Calculated properties

Formula & Space group & Method & Volume per atom [Å³/atom] \\
\hline
Co₄GeSi₃V₂ & Amm2, No. 38 & HSE & 12.9 \\